Simulation summary

* orthorhombic Cu2ZnSiS4: DFT-HSE06 E_f -0.7 eV atom⁻¹
* Ga2SbAs (#122): HSE06+D3 E_f -0.3 eV atom⁻¹